Simulation summary

Bi4Te3Se3 [R3m, No. 160] was studied in r²SCAN+D4, where its shear modulus G equals 18 GPa and its Young's modulus (Y) equals 44 GPa.
Within Meep, on r²SCAN with the gap of HSE06, LiPrAsH [P4/nmm] is found to have a wire grid polarizer contrast ratio at 365 nm of 25.3 dB and a transmission of the wire grid at 365 nm of 66 %.